Simulation summary

According to ωB97M-V/SMD//B3LYP-D4, the fifth intermediate in the aqueous cleavage of the Ti-O bond of Ti(OSiH3)2(OH)-OSiH3 (a cluster model of a silicate of Ti) by H2O2 (keeping its O-O bond) (3 further explicit waters, etchant at 1 mol/L, a path on which the metal first binds the new group; at this point: with the bond whole and a new group other than water on the metal) has a Wiberg bond order between the central Ti and the leaving O of 0.31, an IAO net charge q(Ti) of the central atom of 1.44 e and an IAO charge on the leaving O of -0.85 e.